When HfI4 adsorbed on fluorinated α-Al2O3(0001), with 15.3 bridging F per nm² (coverage 0.73 per nm², intact) is calculated with r²SCAN+rVV10, the shortest nonbonded I···F distance between adsorbate I and surface F is 3.58 Å and the largest change in Hf-I bond length on adsorption is 0.003 Å.